Within r2SCAN+rVV10, K$_2$TiTe$_2$S (space group C2/c) is found to have a heat of formation of -1.23 eV/atom.
Within r2SCAN+U+rVV10, (NH$_4$)$_2$VOF$_4$ (space group Pna2$_1$) is found to have a heat of formation of -1.46 eV/atom.
Tb$_2$ZrSe$_5$ (space group Pnma) was studied in r2SCAN, where its heat of formation equals -1.94 eV/atom.
CsAgHfS3 (space group P21/m) was studied in r2SCAN+rVV10, where its heat of formation equals -1.40 eV/atom.
Within r2SCAN+rVV10, PtGeS$_4$ (space group C2/m) is found to have a heat of formation of -0.43 eV/atom.
Within r2SCAN+U+rVV10, Rb$_2$KMn$_3$Br$_9$ (space group R$\bar{3}$m) is found to have a heat of formation of -1.56 eV/atom.
Ba$_3$Pd$_4$P$_4$ (space group C2/m) was studied in r2SCAN, where its heat of formation equals -0.96 eV/atom.
Within r2SCAN, Sr$_3$PtZn$_3$ (space group C2/m) is found to have a heat of formation of -0.45 eV/atom.
Nb$_3$Al$_2$C (space group P4$_1$32) was studied in r2SCAN, where its heat of formation equals -0.56 eV/atom.
Within r2SCAN, Nd$_{12}$Re$_5$C$_{15}$ (space group P$\bar{6}$2m) is found to have a heat of formation of -0.40 eV/atom.
Tl$_3$BiCl$_6$ (space group P4$_2$/m) was studied in r2SCAN+rVV10, where its heat of formation equals -1.25 eV/atom.
Within r2SCAN, RhPtAs (space group F$\bar{4}$3m) is found to have a heat of formation of -0.33 eV/atom.